First-principles data

crystal, space group, system, method, remark, result
Hf9Ni11, I4/m, r2SCAN structure, LAK + Boltzmann transport with a constant relaxation time, the same calculation in r2SCAN missed its lab check on Hall coefficients for a constant mean free path, "normal Hall coefficient at 295 K (low field along a, negative for n-type conduction) 0.083 ×10⁻¹⁰ m³/C; normal Hall coefficient at 295 K in a weak magnetic field parallel to c (negative for n-type conduction) 9.72 ×10⁻¹⁰ m³/C; orientationally averaged weak-field ordinary Hall coefficient at 295 K 3.29 ×10⁻¹⁰ m³/C"
gas-phase reaction Zn(C2H5)(hfac) → ZnH(hfac) + C2H4, -, hfac: hexafluoroacetylacetonate, PBE0-D3(BJ), the same calculation in ωB97M-V missed its lab check on main-group barriers, "ΔH‡(298 K), single step 193.6 kJ mol⁻¹; activation entropy at 298 K and 1 bar (one step) -19 J/(mol K)"
interstitial Na in a-C:H (36 at.% H), -, "charge 0, mean over cells' lowest sites", PBEsol on r2SCAN geometries, not checked against measurements; the glass is a bond-switching model; charge or spin leaves the guest in some cells, formation energy in the Na-rich limit (bulk Na reference) 0.54 eV; dissolution energy with respect to a free Na atom -0.61 eV
hcp Ru(0001) / Y-terminated C15 Al2Y(111) junction, -, "listed from the bottom up, matched at 4:1 surface cells, strained by up to 1.3%, close-packed rows parallel", r2SCAN, an idealized interface, "interface plane spacing, Ru (lower) / Al2Y (upper) 0.99 Å; nearest-neighbor Ru-Al separation between the lower Ru and the upper Al2Y 2.58 Å; nearest-neighbor Ru-Y separation between the lower Ru and the upper Al2Y 2.91 Å"
gaseous GeH(OH)3, -, name: trihydroxygermane, B2GP-PLYP-D3(BJ)//ωB97X-D3(BJ), not checked against measurements, IP_vert 11.68 eV; IE_ad 10.76 eV
Se_In in free-standing monolayer InSe, -, -, rev-vdW-DF2, not checked against measurements, "E_f^0 referenced to solid selenium and solid indium 2.39 eV; E_f (q = 0, In-rich) 3.28 eV; E_f (q = 0, Se-rich) 1.50 eV"
low-cristobalite SiO2 (101) facet terminated by single silanols at 4.9/nm², -, "C atom (in C2H5Cl3Ta; bonded to 3 H and C) of the adsorbed product of the step O-TaCl4* + BEt3 → O-TaEtCl3* + BEt2Cl (earlier: TaCl5 binds at O-H and loses Cl as HCl), coverage 0.61 per nm²", HSE06 ΔSCF on r2SCAN+rVV10 geometries, "its lab check passed, but had no case like this; the product may have lower forms", C 1s XPS peak position on a binding-energy scale zeroed at the adsorbate-free surface's vacuum level and calibrated with one measured line 290.39 eV
amorphous InGaZnO_x (In/Ga/Zn molar ratio 1/1/2), -, "In atom (with a share of the trapped electrons; neighbours O at 2.09, 2.12 and 2.28 Å; nearest metal Zn at 2.53 Å; 2.9 Å from the defect) at interstitial H (charge -1; as a hydroxyl; nearest metals Zn at 2.6 Å, Zn at 2.6 Å, Ga at 2.6 Å, Ga at 2.6 Å and In at 2.9 Å)", HSE06 on r2SCAN geometries, "such values missed their lab check, which had only other elements; a learned potential made the glass; metals trap two of the electrons, and in HSE06 such forms are almost never as stable as charge +1; includes a lasting rearrangement of the glass", ¹¹⁵In quadrupole coupling C_Q (eQV_zz/h) -418 MHz; EFG tensor asymmetry 0.83